Computed values

| formula | space group | case | theory | remark | result |
|---|---|---|---|---|---|
| NiF₃ | R-3 | - | rev-vdW-DF2 | open d shells are described poorly without a U | d_min(F-F) 2.603 angstrom; nearest F–Ni separation 1.842 angstrom |
| C54 TiGe2 | Fddd | r2SCAN structure, axes a < b < c | PBEsol + Boltzmann transport with a constant mean free path | not checked against measurements | transverse orbital magnetoresistance ratio averaged over three axes for field times mean free path of 100 T nm 0.76 %; transverse orbital magnetoresistance ratio averaged over three axes for field times mean free path of 1000 T nm 27 %; orbital Δρ_∥/ρ_0 averaged over three axes at Bℓ = 100 T·nm 0.34 %; orbital Δρ_∥/ρ_0 averaged over three axes at Bℓ = 1000 T·nm 11 % |
| the reaction CHOH* → HCO* + H* on Al-terminated θ-CuAl2(001) | - | - | harmonic transition-state theory on RPBE//rev-vdW-DF2 | - | log10(k_1/s⁻¹), forward step, T = 200 °C 5.6; log10(k_1/s⁻¹), forward step, T = 300 °C 6.9; log10(k_1/s⁻¹), forward step, T = 400 °C 7.8; log10 of the site-normalized backward rate constant in s⁻¹ at unit coverages, 300 °C 1.5 |
| Ca2Cu2Ga | Immm | axes a < b < c | r2SCAN | - | unit-cell edge length a 4.271 angstrom; b-axis lattice constant 5.346 angstrom; cell length c 8.978 angstrom |
| amorphous InGaZnO₄ with one O atom replaced by Cl | - | at an O site originally bonded to Zn at 1.97 Å, Ga at 2.01 Å, In at 2.11 Å, In at 2.54 Å | DD-PBE0 | a learned potential made the glass; not checked against measurements; one site in one model | incorporation energy of ½Cl₂ into the O vacancy (initial charge 0, final charge +1, Fermi energy at the CBM, negative if exothermic) -1.50 eV; incorporation energy of ½Cl₂ into the O vacancy (initial charge +2, final charge +1, Fermi energy at the CBM, negative if exothermic) -2.73 eV |
| amorphous SiO₂ bearing 4.1 silicon-bound CH₃ groups per square nanometer | - | O atom (in C7H6O; bonded to C, and to Si of the surface) of reacted benzaldehyde (turned into C8H9O (with CH3 from the slab, on Si)), coverage 0.69 per nm² | PBEsol ΔSCF on r2SCAN+rVV10 geometries | its lab check passed, but had no case like this; one small patch, and a learned potential made the glass; other products may be lower | O 1s BE (vs. E_vac of the adsorbate-free surface, one-point calibration to experiment) 536.89 eV; oxygen 1s core-electron binding energy shift (ΔCEBE) from the same level in the substrate -0.42 eV |
| unsupported 4-cation-layer (011) slab cleaved from ferroelectric o-Hf₀.₅Zr₀.₅O₂ (Pca21) | - | polar axis c, Hf and Zr in alternate planes, with 1 × (OH⁻ added on the positive face and H⁺ added on the negative face) per 37 Å² cell | r2SCAN+rVV10 | not checked against measurements; rough | triplet energy relative to the singlet 4.5 eV |
| Ti₅Si₃ | P6₃/mcm | tantalum atom occupying a silicon lattice site, rich limits set by the pure elements or spontaneous vacancies, ignoring other compounds | PBEsol on r2SCAN geometries | not checked against measurements | heat of solution of bulk tantalum at the Ti-rich limit 1.45 eV; heat of solution of bulk tantalum at the Si-rich limit 3.69 eV |
| OsAl | Pm-3m | interstitial fluorine, most stable site, F next to 2 Al and 2 Os | r2SCAN | - | Bader charge on F -0.94 e; V_Bader(F) 8.4 Å³ |
| loss of one I atom from adsorbed SiCl₃I to the surface, forming SiCl₃* and I*, on Si-terminated TiSi₂ (C54) (111) | - | - | r2SCAN+rVV10//rev-vdW-DF2 | the same calculation in rev-vdW-DF2 missed its lab check | forward barrier E_a,fwd, referenced to the adsorbed reactant 0.35 eV; energy of the activated complex relative to the reactant in the gas phase -0.12 eV |
| bare Ir(111) | - | C atom (bonded to H and 2 C, and to Ir of the surface; C-C 1.43 to 1.48 Å, C-surface Ir 2.28 Å) of intact adsorbed CpH, coverage 0.98 per nm² | PBEsol ΔSCF on r2SCAN+rVV10 geometries | not checked against measurements | core-level C 1s binding-energy shift (relative to C bonded to H and 2 C in gaseous CpH, 1.35 and 1.46 Å from its heavy neighbours, after adding the adsorbate-free surface's work function) -0.50 eV |
| interstitial S in the subsurface of Si-terminated CoSi₂(111) | - | 2.0 S atoms/nm², most stable site 2.58 to 5.16 Å deep | rev-vdW-DF2 | metastable, as a structure with a displaced host atom lies over 1 eV lower | frozen-host frequency of the lowest-lying of the three vibrational modes of the sulfur atom 213 1/cm; middle of the three vibrational frequencies of S (host atoms fixed) 289 1/cm; S vibrational frequency (highest of three modes, frozen lattice) 443 1/cm |